First-principles data

SrMgSn (Pnma)
functional: PBEsol+D3(BJ)
remark: doubtful: it includes the strain energy of another functional's geometry
energy of formation: -0.69 eV/atom

NaFeSe2O8 (C2/m), Cl substituting for O (site 3 of 3), 1 in 24
functional: DSH
remark: doubtful
calculated widest gap near the Fermi level: 2.734 eV

Ni₇Zn (Fm-3m), neutral nickel vacancy defect (next to 10 Ni and 2 Zn), 32-atom cell
functional: HISS
remark: doubtful: the cells may be in different spin or electronic states, so their differences needn't come from the stated change
net spin moment of the cell: 21.4 μB
largest spin moment on one atom: 0.930 μB

ScSbSe₃ (P2₁/m), free-standing 2D crystal, 1 layer
functional: HSE06+D3
calculated band gap: 1.29 eV